r2SCAN+rVV10 run on clean (110) surface of RuAl, B atom (in B2H4; bonded to 3 H and B, and to Ru of the surface) of reacted B2H6 (split into B2H4 (on Ru) and 2 × H (on Ru)), coverage 1.00 per nm² (remark: other products may be lower) finished: shortest bond length B-H = 1.20 Å, longest bond length B-H = 1.36 Å, bond length B-B = 1.72 Å, bond length B-Ru (to the surface) = 2.32 Å, height above the adsorbate-free surface's top heavy atom = 2.5 Å
transition-state theory on r2SCAN+rVV10 run on clean Cu(111), reaction HfCp(NMe2)3 → C11H22HfN3* + H* (by C-H scission; HfCp(NMe2)3 = (cyclopentadienyl)tris(dimethylamido)hafnium) at a full inhibitor layer of iodoethane (bound by EtI → C2H5* + I*; 2.7 per nm²), less one molecule per cell,, 1.48 nm² cell, gas at 10 Pa (remark: not checked against measurements; a product has no bond to the surface, and might desorb; assumes that the H is carried off; with estimated vibrations) finished: log10 of the net rate per site in s⁻¹, ignoring competing reactions (150 °C) = 3.5, log10 of the net rate per site in s⁻¹, ignoring competing reactions (250 °C) = 2.4, log10 of the net rate per site in s⁻¹, ignoring competing reactions (350 °C) = 1.6
ωB97X-D3(BJ) run on gaseous RhMe3⁻, doublet, anion of: trimethylrhodium finished: zero-point energy = 2.816 eV
scalar-relativistic r2SCAN run on pair of neutral Y and Pt atoms in vacuum, lowest electronic state found, spin-unrestricted finished: net number of unpaired spins (1.4 Å apart) = 1, net number of unpaired spins (1.5 Å apart) = 1, net number of unpaired spins (1.6 Å apart) = 1, net number of unpaired spins (1.8 Å apart) = 1, net number of unpaired spins (2 Å apart) = 1
PBE0-D3(BJ)/SMD//B3LYP-D4 run on breaking of the Si-O bond in a cluster model of SiO₂, Si(OSiH₃)₃-OH, on reaction with H₂F₃⁻ in the aqueous phase, 3 further explicit waters, etchant at 1 mol/L, associative path (remark: this method missed its lab check) finished: Gibbs energy barrier at 25 °C (largest rise from the reactants or any minimum reached first) = 62.0 kJ/mol, log10 of the Eyring rate per bond in s⁻¹ (25 °C, 1 mol/L of etchant) = 1.9
r2SCAN on r2SCAN+rVV10 geometries run on Ru(0001)-(2×2) with 0.25 ML of O in hcp sites, surface Ru atom (bonded to O and 9 Ru, and to N of the adsorbate; 0.9 Å below the adsorbate-free surface's top heavy atom) beside intact adsorbed ZrCp(NMe2)3, coverage 0.99 per nm² finished: Bader charge of Ru (ground state) = 0.32 e, Bader charge of Ru (with the core hole, counting its charge) = 0.01 e
DFT (r2SCAN) run on an extra Al atom in amorphous Ta4N, relaxed from the largest voids, mean over sites (remark: a learned potential made the glass) finished: Bader charge of Al (at the easiest hop's saddle) = 0.69 e, Bader volume of Al (at the easiest hop's saddle) = 11.6 Å³, magnetic moment of Al (at the easiest hop's saddle) = 0.0 μB, distance from Al to its nearest atom (at the easiest hop's saddle) = 2.23 Å
optB88-vdW//rev-vdW-DF2 run on Al(acac)(CH₃CH(CH₂)CH₃)2 on the mixed Al/Ir termination of IrAl(110), acac: acetylacetonate (remark: the same calculation in rev-vdW-DF2 missed its lab check on binding energies) finished: harmonic free energy of adsorption at 10 Pa (200 °C) = -0.30 eV, harmonic free energy of adsorption at 10 Pa (300 °C) = 0.07 eV, harmonic free energy of adsorption at 10 Pa (400 °C) = 0.43 eV
rev-vdW-DF2 run on (0001) surface of GaN with three quarters of the outermost gallium atoms bonded to NH₂ and the remainder to NH₃, band of the torsion of NH3 bonded to Ga (one mode per cell), 1.0 nm² cell (remark: not checked against measurements; the slab has an unscreened polarization field) finished: infrared intensity (per cell, field normal to the surface) = 0.6 km/mol
HSE06-D3(BJ)//r2SCAN+rVV10 run on bare AlAs(110) surface, reaction AsH3(g) → AsH2* + H* (dissociative adsorption; AsH2 goes to the Al atom and H to the As atom) at two bonded surface atoms (bare Al and bare As), 1.36 nm² cell (remark: r2SCAN+rVV10 missed its lab check on barriers; a higher saddle may lie on the way) finished: activation barrier (from the adsorbed state) = 1.20 eV, transition-state energy (relative to the separated reactants) = 0.19 eV, reverse barrier = 0.63 eV
DFT (r2SCAN) run on Mo₃Al (space group Pm-3n), freestanding 0.19 nm (100) film, 1 atomic layer, both faces Al/Mo-terminated (remark: not checked against measurements; magnetic here, unlike the bulk, perhaps spuriously) finished: excess energy over the bulk crystal (0 K, surplus atoms referred to Al metal) = 2.732 eV/atom, excess energy per nominal surface area (0 K, surplus atoms referred to Al metal) = 2.68 J/m²
r2SCAN-D4//ωB97X-D3(BJ) run on the gas-phase dissociative ionization e⁻ + Hf(MeCp)2Me → Hf(MeCp)2⁺ + CH3 + 2 e⁻ (remark: not checked against measurements) finished: thermochemical threshold energy at 0 K = 8.27 eV
ωB97M-V/C-PCM//B3LYP-D4 run on Ga–P hydrolysis (cluster: GaCl₂(H₂O)-PH₂, model for: GaP, reagent and solvent: water), 3 further explicit waters, in pure water, hydrolysis (remark: this method missed its lab check; the metal has fewer neighbors than in many solids, so may react far more easily than its film; the metal may hold too few waters; ωB97M-V's barriers on metals are below measured ones) finished: Gibbs energy barrier at 25 °C (largest rise from the reactants or any minimum reached first) = 61.8 kJ/mol, log10 of the Eyring rate per bond in s⁻¹ (25 °C, in pure water) = 2.0
RPBE//r2SCAN+rVV10 run on CuCl₂(001) surface, reaction Cu(NMe3)* + 2 Cl* → Cu vacancy + CuCl2(NMe3)(g) at a top Cu atom (originally bonded to 4 Cl), 1.67 nm² cell (remark: not checked against measurements; a lower magnetic state may exist; a state may be metastable; its electronic state is in doubt) finished: desorption energy of the etch product = 0.07 eV
B3LYP-D4/C-PCM run on breaking of the Ge-Si bond in a cluster model of SiGe, Ge(GeH₃)₂(OH)-SiH₃, on reaction with F⁻ in the aqueous phase, 3 further explicit waters, etchant at 1 mol/L, direct path with no adduct (remark: this method missed its lab check; ωB97M-V's barriers for Ge and SiGe are far above those from measured etch rates) finished: Gibbs energy rise at 25 °C (between the two points that set ωB97M-V's barrier) = 146.5 kJ/mol
r2SCAN on r2SCAN+rVV10 geometries run on amorphous HfO2, reaction Hf-O + HBr → Hf-Br + H-O of one molecule with one Hf-O bond, lowest found in a search over such bonds (remark: the same calculation in r2SCAN+rVV10 missed its lab check on reaction energies; a learned potential made the glass; the search is unsure in glasses with a metal) finished: reaction energy (from the free gas and the empty glass, negative if favourable) = 0.22 eV
r2SCAN+rVV10 run on perovskite cell of 8 SrTiO₃ units with 4 of its strontium atoms replaced by calcium, one quasi-random cell, (001) film at 0% biaxial strain, space group Pm (remark: not checked against measurements; for one orientation of the dopants) finished: mean bond length of Sr = 2.676 Å, shortest bond of Sr = 2.458 Å, effective coordination number of Sr = 10.3, largest displacement of Sr from its ideal site = 0.13 Å, mean bond length of Ca = 2.511 Å, shortest bond of Ca = 2.370 Å
HSE06 on r2SCAN+rVV10 geometries run on a free-standing (101) film of 3 cation layers cut from monoclinic (P21/c) ZrO2, bare (remark: this method missed its lab check; it may have no barrier to the lower form; only metastable; the k-mesh can miss a band edge) finished: ionisation energy (from the bulk band edge, mean of both faces) = 8.32 eV
optB88-vdW//r2SCAN+rVV10 run on clean Mo(110), reaction [C4H9S]* + InMe3 → Me* + [C4H9S]InMe2 (InMe3 = trimethylindium) at a full inhibitor layer of butanethiol (bound by BuSH → C4H9S* + ½ H2; 5.9 per nm²), 1.54 nm² cell (remark: not checked against measurements; other bonds change too) finished: reaction energy (from the separated reactants to the adsorbed products) = 1.69 eV, reaction energy (from the separated reactants to the separated products) = 2.22 eV
RPBE//rev-vdW-DF2 run on the reaction 4 PtSi(s) + PtF6(g) → 5/2 Pt2Si(s) + 3/2 SiF4(g) (remark: this method missed its lab check, putting depositions too far uphill) finished: electronic reaction energy = -15.67 eV, reaction free energy with each gas at 1 bar (200 °C) = -15.81 eV, reaction free energy with each gas at 1 bar (300 °C) = -15.84 eV, reaction free energy with each gas at 1 bar (400 °C) = -15.88 eV
DD-RSH-CAM run on 4H-SiC (space group P6₃mc), I_C defect, on the 2b site with 4 Si neighbours at a mean 1.88 Å (remark: this charge state isn't settled) finished: distance from the I atom to its nearest neighbour, Si (charge +3) = 2.40 Å, displacement of the I atom from the lattice site (charge +3) = 0.02 Å, distance from the I atom to its nearest neighbour, Si (charge +2) = 2.39 Å, displacement of the I atom from the lattice site (charge +2) = 0.09 Å, distance from the I atom to its nearest neighbour, Si (charge +1) = 2.41 Å, displacement of the I atom from the lattice site (charge +1) = 0.09 Å
hybrid DFT (HSE06) run on V_O defect decorated with H and F in the vicinity of the a-SiO₂-on-a-InGaZnO₄ interface (structural model 2), 0.4 Å into the amorphous SiO2 from interface 1 (remark: one site in one model; shallow levels aren't counted; includes a wider rearrangement of the stack; its depth differs with its charge) finished: stable charge across the gap of amorphous InGaZnO4 = 2 e
HISS run on one added water molecule (whole or as two hydroxyls) in amorphous In-Zn oxide (In:Zn = 1:3), at a site beside a void where it rests at charge 0 as two hydroxyls, with O bonded to Zn at 2.05 Å, Zn at 2.10 Å, In at 2.15 Å, and O bonded to Zn at 2.04 Å, Zn at 2.08 Å, Zn at 2.10 Å (remark: a learned potential made the glass; not checked against measurements, and a related check on crystals missed; one site in one model) finished: energy as two hydroxyls less that as the whole molecule = -0.54 eV
binary-encounter-Bethe (BEB) theory on Hartree-Fock orbitals with an ωB97M-V threshold run on gaseous Cu(PMe3), name: (trimethylphosphine)copper (remark: not checked against measurements; Hartree-Fock's electronic state may differ from DFT's) finished: electron-impact ionization rate coefficient (Maxwellian electrons, kT = 2 eV) = 3.7e-15 m³/s, electron-impact ionization rate coefficient (Maxwellian electrons, kT = 3 eV) = 1.2e-14 m³/s, electron-impact ionization rate coefficient (Maxwellian electrons, kT = 5 eV) = 3.8e-14 m³/s, electron-impact ionization rate coefficient (Maxwellian electrons, kT = 10 eV) = 1.3e-13 m³/s
DFT (r2SCAN) run on In-Ga-Zn oxide (amorphous, 1:1:2 metal atomic ratio), O atom (bonded to 1 Ga and 2 Zn at 1.83 to 1.93 Å), defect-free, quenched sample 4 (remark: such values missed their lab check; a learned potential made the glass) finished: quadrupole coupling C_Q of ¹⁷O = 5.24 MHz, field-gradient asymmetry η = 0.36
DFT (r2SCAN) run on quartz (SiO₂) (space group P3₂21), nearest-neighbor Naᵢ–S_O pair, charge -1, atom: Si with 3 O at 1.63 to 1.69 Å and 1 Si at 2.44 Å, part of the defect finished: Bader charge of Si (ground state) = 1.95 e, change in the Bader charge of Si (from the perfect crystal) = -1.31 e
scalar-relativistic MP2 run on pair of neutral Mo and Hg atoms in vacuum, lowest electronic state found, classical scattering by the repulsive part of the potential, by centre-of-mass energy (remark: not checked against measurements) finished: momentum-transfer cross section (at 100 eV) = 5.48 Å², momentum-transfer cross section (at 300 eV) = 3.51 Å²
ωB97M-V//r2SCAN+rVV10 run on AlEt3 adsorbed on bare InP(110), coverage 0.68 per nm², intact (remark: the same calculation in r2SCAN+rVV10 missed its lab check; counts from the monomer, though the vapour can be largely dimers) finished: adsorption energy (negative if bound) = -1.71 eV
r2SCAN+rVV10 run on (OH + H)/Si(100)-(2×1) (one pair per dimer, all OH on one side of the row), C atom (in C12H33HfN4; bonded to 2 H, N and C; C-N 1.45 Å, C-C 1.53 Å; one of 3 alike) of reacted Hf(NEtMe)4 (turned into C12H33HfN4 (with H from the slab, on O)), coverage 0.42 per nm² (remark: other products may be lower) finished: shortest bond length C-H = 1.09 Å, longest bond length C-H = 1.11 Å, height above the adsorbate-free surface's top heavy atom = 4.9 Å
r2SCAN+rVV10 run on tetragonal (P42/nmc) HfO2 with Sc on 12.5% of the cation sites and compensating vacancies on 3.12% of the O sites, clamped to the polar phase's (001) plane at +2% biaxial strain, in its own lowest orientation, one quasi-random Hf28Sc4O62 cell (remark: the tetragonal cell is distorted, and is tetragonal only on average) finished: volume per cation site = 34.24 Å³, mean in-plane stress (positive if tensile) = 5.4 GPa
RPBE//rev-vdW-DF2 run on the reaction HCl* → Cl* + H* on Al-terminated θ-CuAl2(001) precovered with 5.5 Cl per nm², 1.46 nm² cell (remark: an adsorbed state may be short-lived) finished: activation barrier from the adsorbed reactant = 0.51 eV
optB88-vdW//rev-vdW-DF2 run on reaction Ru(chd)(CO)* → Ru(CO)* + chd* on Ru/Si-terminated CsCl-type RuSi(110), chd: 1,3-cyclohexadiene (remark: the same calculation in rev-vdW-DF2 missed its lab check; the path may rise further; only an estimate, as no saddle converged) finished: activation barrier from the adsorbed reactant = 1.54 eV